{"compound": "wurtzite gallium mononitride", "system": "nearest-neighbor In_Ga–V_N pair, charge +2, spin 1/2, about Cs symmetry, nucleus: Ga with 3 N at 1.88 to 1.89 Å, 3.32 Å from the atom with the most spin, mean of 2 alike", "method": "HSE06", "remark": "rough, as it's sensitive to the k-mesh; the isotropic part lacks core polarization", "Fermi contact term for ⁶⁹Ga [MHz]": -16.0, "⁶⁹Ga anisotropic hyperfine parameter b (A∥ = a + 2b) [MHz]": 19.5}